First-principles data

- Fe7InN2 (Fm-3m), compare: mixture: RPBE against the same mixture relaxed again E$_{RPBE}$(compound) − E$_{RPBE}$(competing-phase mixture) 55 meV atom⁻¹
- Sr$_{2}$Ag$_{5}$Cd$_{5}$ (#47): r2SCAN modulus of elasticity in shear 23 GPa, modulus of elasticity in tension 61 GPa
- Sc$_{4}$CoZn$_{3}$ (110) surface (#229): r2SCAN specific surface energy 1.4 J m-2
- MgSnP$_{2}$ (#122): r2SCAN+rVV10 theoretical density 3.43 g/cm3, energy relative to competing phases -4 meV atom⁻¹, cohesive energy (E$_{coh}$) 3.50 eV per atom
- Mg2MnF6 (P42/mnm): r2SCAN mean atomic volume 12 A^3/atom
- Ag$_{2}$CdSiSeS$_{3}$ (#7): r2SCAN+rVV10 net spin moment 0.0 μB per atom
- MnPd$_{19}$ (#123): r2SCAN calculated band gap E$_{g}$ 0.0 eV
- Ta2Si (I4/mcm): r2SCAN redness minus yellowness (a* − b*) -1.3